DFT results

BaSrIrGa (11-20) (R3m), film thickness 8.7 Å
functional: HSEsol+SOC
electron work function: 2.73 eV

SrLa2Sn2 (P4/mbm), (100) surface, 4.5 Å film
functional: hybrid DFT (HSE06)
electron work function: 2.55 eV

pyrite-type rhodium(IV) oxide (111), film thickness 8.3 Å
functional: r2SCAN+D3(BJ)-ATM
electron work function: 6.65 eV

Sr2RhCuO6, (100) film, about 10 Å thick, with S for the outermost O
functional: DFT (r2SCAN)
remark: doubtful
electron work function: 5.92 eV

TiV3 (Cmcm), (001) surface, 10.5 Å film
functional: MVS
electron work function: 4.69 eV

TiTaNbIr (110) (F-43m), film thickness 13.4 Å
functional: hybrid DFT (HSE06)
electron work function: 4.44 eV

Pt2Cu, (0001) film, about 13 Å thick, with Au for the outermost Pt
functional: HSE12s
remark: doubtful
electron work function: 4.91 eV

Sr3Cu4Al2 (110) (C2/m), film thickness 16.0 Å
functional: DFT (r2SCAN)
electron work function: 2.88 eV

MgPt5Pd2 (100) (I4/mmm), film thickness 7.8 Å
functional: BEEF-vdW
electron work function: 5.24 eV

Ti3Co2Ga3 (10-10) (P-62m), film thickness 22.8 Å
functional: vdW-DF3-opt2
electron work function: 4.32 eV

RuAl6Si2 (10-10) (P-62m), film thickness 5.8 Å
functional: WC
electron work function: 3.90 eV

SrPd2P4, (100) film, about 10 Å thick (on the ordered crystal's own axes), with As for the outermost P
functional: BEEF-vdW
remark: doubtful
electron work function: 4.46 eV

MgSc2Au2 (100) (P4/mbm), film thickness 7.6 Å
functional: DFT (r2SCAN)
electron work function: 3.73 eV

Hf2Co6B, (111) film, about 9 Å thick (on the ordered crystal's own axes), with Ir for the outermost Co
functional: DFT (PBEsol)
electron work function: 5.30 eV

Hf2ZrTiTe8 (C2/m), sheet, 2 monolayers
functional: rVV10
electron work function: 4.98 eV

anticotunnite dimagnesium silicide (010), film thickness 6.3 Å
functional: vdW-DF2
electron work function: 4.49 eV

Ta5W (010) (Cmmm), film thickness 6.9 Å
functional: BEEF-vdW
electron work function: 4.98 eV

Pd3Ag4 (Immm), (100) surface, 4.2 Å film
functional: WC
electron work function: 4.35 eV

NbAlC (110) (P4/nmm), film thickness 8.9 Å
functional: DFT (r2SCAN)
electron work function: 3.74 eV

lanthanum cobalt phosphide oxide (100) (P4/nmm), film thickness 5.8 Å
functional: DFT (PBEsol)
electron work function: 3.44 eV

CaIr2RhAl4 (10-10) (R-3m), film thickness 6.1 Å
functional: DFT (r2SCAN)
electron work function: 3.05 eV

MnPt2Se6, As_Se (next to 1 Mn and 2 Pt) in a sheet, substituted fraction x = 1/18
functional: r2SCAN+rVV10
electron work function: 5.50 eV

Hf4GaSnN2 (P-6m2), (11-20) surface, 4.8 Å film
functional: WC
electron work function: 3.13 eV

Ti4WRu3 (P4/mmm), (110) surface, 8.6 Å film
functional: hybrid DFT (HSE06)
electron work function: 4.68 eV

Zr4Sb2AsP (P-3m1), (11-20) surface, 7.7 Å film
functional: DFT (PBEsol)
electron work function: 4.05 eV

Li2UN2 (11-20) (P-3m1), film thickness 3.4 Å
functional: DFT (PBEsol)
electron work function: 2.60 eV

Ta2NbRu (110) (Fm-3m), film thickness 13.5 Å
functional: DFT (PBEsol)
electron work function: 4.54 eV

Pt3Cu (10-10) (R-3m), film thickness 6.3 Å
functional: N12
electron work function: 5.21 eV

TiNb4Mo5 (101) (P4/mmm), film thickness 12.5 Å
functional: r2SCAN+SOC
electron work function: 3.77 eV

LaIrCoO6 (11-20) (P312), film thickness 10.1 Å
functional: DFT (r2SCAN)
remark: doubtful: the run may have ended in a false, metastable or unconverged electronic or spin state
electron work function: 5.98 eV

Pd4CuSn (100) (C2/m), film thickness 9.0 Å
functional: hybrid DFT (HSE06)
electron work function: 4.75 eV

HfV3In2C2 (P3m1), (11-20) surface, 4.6 Å film
functional: DFT (r2SCAN)
electron work function: 3.88 eV